{"compound": "orthorhombic YScNb2Si2", "space_group": "Ima2", "method": "SevenNet-0 (machine-learned potential)", "volume [Å³/atom]": 19.7}
{"compound": "GaCoF6", "space_group": "R-3", "method": "PET-OMat-S (machine-learned potential)", "remark": "without LO-TO splitting", "highest zone-center phonon [cm-1]": 624}
{"compound": "orthorhombic PbCd2Se2Te", "space_group": "Immm", "method": "PET-OMAD-S (machine-learned potential)", "volume [Å³/atom]": 26.1}
{"compound": "rhombohedral ordered Sn0.5Si1.5O3", "space_group": "R3", "system": "R3-ordered, unlike-pair fraction 50%", "method": "vdW-DF-cx", "remark": "doubtful: it includes the strain energy of another functional's geometry", "formation energy [eV/atom]": -1.93}